{"formula": "iron germanide (Fe13Ge3)", "sg": "Pm-3m, #221", "case": "Bi_{Fe} (site 2 of 4), on 1 of 26 sublattice sites", "xc": "DFT (PBEsol)", "density of states within about 0.4 eV of the Fermi level [states/eV per atom]": 0.866, "spin polarisation near the Fermi level [%]": -3.79, "net spin moment of the cell [μB]": 45.84, "largest spin moment on one atom [μB]": 2.556}